Calculated properties

## Pt4 Ru5 [I4/mmm]
PBEsol results
calculated bandgap: 0.0 eV

## Mn3Pd11 [C2/m], on the lattice of Mn3Au11
PBEsol results
calculated bandgap: 0.0 eV

## Cu1 Ru4 [I4/m]
LDA results
calculated bandgap: 0.0 eV

## chalcopyrite AGS [I-42d], ε_biax = +3.6% in the (100) plane
mBEEF results
calculated bandgap: 1.5 eV
measured: unstrained AgGaS2 (chalcopyrite, I-42d): band gap = 2.7 eV (298 K)